DFT results

rVV10 predicts that the TiMoN2(10-10) surface (P-3m1, No. 164) (9.7 Å thick film) (remark: doubtful: it includes the strain energy of another functional's geometry) has a surface energy per unit area of 2.26 J m⁻².
MACE-MPA-0 (machine-learned potential) predicts that the ScIrSi3(100) surface (I4mm, No. 107) (4.1 Å thick film) has a surface energy per unit area of 1.13 J m⁻².
PBEsol predicts that the (100) surface of HfWTe8 (P422) (19.4 Å film) has a surface energy per unit area of 0.22 J m⁻².
RPBE gives the full-Heusler VCo2Si(110) surface (8.0 Å thick film) (remark: doubtful: it includes the strain energy of another functional's geometry) a surface energy per unit area of 1.90 J m⁻².
PET-OMat-S (machine-learned potential) gives the FeNiB2(010) surface (Amm2, No. 38) (8.7 Å thick film) a surface energy per unit area of 2.84 J m⁻².
SevenNet-l3i5 (machine-learned potential) predicts that the rock-salt tin telluride(001) surface (Fm-3m, No. 225) (18.9 Å thick film) has a surface energy per unit area of 0.15 J m⁻².
LDA predicts that the (001) surface of CoNiSi (Pnma) (10.5 Å film) (remark: doubtful: it includes the strain energy of another functional's geometry) has a surface energy per unit area of 2.72 J m⁻².
PBE predicts that the (100) surface of WMoSi4 (C2/m) (7.8 Å film) (remark: doubtful: it includes the strain energy of another functional's geometry) has a surface energy per unit area of 2.43 J m⁻².
PBEsol predicts that the In2AlN3(010) surface (Imm2, No. 44) (15.2 Å thick film) has a surface energy per unit area of 1.66 J m⁻².
PBEsol+D3(BJ) predicts that the In2AlP2Sb(100) surface (Imm2, No. 44) (6.3 Å thick film) (remark: doubtful: it includes the strain energy of another functional's geometry) has a surface energy per unit area of 0.93 J m⁻².
PBE predicts that the NbIrGe(001) surface (Pnma, No. 62) (14.9 Å thick film) has a surface energy per unit area of 2.30 J m⁻².
MACE-MPA-0 (machine-learned potential) gives the (100) facet of lithium indium oxide (LiInO2) (I4_1/amd, No. 141) (4.3 Å thick film) a surface energy per unit area of 0.68 J m⁻².
rev-vdW-DF2 gives the cubic platinum dibismuthide(001) surface (10.1 Å thick film) (remark: doubtful: it includes the strain energy of another functional's geometry) a surface energy per unit area of 0.75 J m⁻².
AM05 predicts that the (010) surface of Fe2Co (Fmmm) (7.9 Å film) (remark: doubtful: it includes the strain energy of another functional's geometry) has a surface energy per unit area of 3.02 J m⁻².
PW91 gives the rock-salt indium nitride(001) surface (9.3 Å thick film) (remark: doubtful: it includes the strain energy of another functional's geometry) a surface energy per unit area of 0.69 J m⁻².
PBEsol predicts that the InGaNSb(11-20) surface (P3m1, No. 156) (5.8 Å thick film) has a surface energy per unit area of 0.40 J m⁻².
PBEsol predicts that the (100) surface of TiNbGe2Si2 (C2) (6.4 Å film) has a surface energy per unit area of 1.95 J m⁻².
PBEsol predicts that the (001) surface of HfCuGe (I4/mmm) (20.0 Å film) has a surface energy per unit area of 1.95 J m⁻².
MACE-MPA-0 (machine-learned potential) gives the (11-20) facet of yttrium monotelluride (YTe) (P6_3/mmc, No. 194) (8.5 Å thick film) a surface energy per unit area of 0.66 J m⁻².
PBEsol gives the (10-10) surface of hcp Ru (P63/mmc) (9.4 Å film) (remark: doubtful: it includes the strain energy of another functional's geometry) a surface energy per unit area of 3.39 J m⁻².
PBE predicts that the MoRuN2(100) surface (Pnnm, No. 58) (4.9 Å thick film) has a surface energy per unit area of 0.69 J m⁻².
PBE gives the (010) surface of SnS (Pnma) (8.1 Å film) (remark: doubtful: it includes the strain energy of another functional's geometry) a surface energy per unit area of 0.30 J m⁻².
PBEsol+D3(BJ)-ATM gives the (11-20) surface of GaAl4PAs4 (R3m) (8.0 Å film) a surface energy per unit area of 1.04 J m⁻².
PBEsol gives the Ga2NAs(11-20) surface (P3m1, No. 156) (3.6 Å thick film) a surface energy per unit area of 0.15 J m⁻².
r²SCAN gives the (100) facet of silver metagermanate (Ag2GeO3) (Pmmn, No. 59) (6.1 Å thick film) a surface energy per unit area of 0.67 J m⁻².
PBE gives the delafossite PdCoO2(11-20) surface (R-3m, No. 166) (8.4 Å thick film) (remark: doubtful: it includes the strain energy of another functional's geometry) a surface energy per unit area of 1.49 J m⁻².
WC predicts that the zinc-blende gallium phosphide(110) surface (F-43m, No. 216) (21.1 Å thick film) has a surface energy per unit area of 0.87 J m⁻². Experimentally, it has a surface energy of 0.94 J/m² ((110) face, fracture energy, fracture experiments).
MACE-MPA-0 (machine-learned potential) predicts that the Al2GeSiO7(010) surface (Cm, No. 8) (3.9 Å thick film) has a surface energy per unit area of 2.13 J m⁻².
r²SCAN gives the fluorite cadmium fluoride(111) surface (6.2 Å thick film) a surface energy per unit area of 0.48 J m⁻².
WC gives the (11-20) surface of PbSb2O6 (P-31m) (10.8 Å film) (remark: doubtful: it includes the strain energy of another functional's geometry) a surface energy per unit area of 1.17 J m⁻².
PBE gives the (010) surface of CdIn (Cmmm) (4.7 Å film) a surface energy per unit area of 0.42 J m⁻².
PBEsol predicts that the HfCoNiSi2(100) surface (I-4m2, No. 119) (3.7 Å thick film) has a surface energy per unit area of 2.37 J m⁻².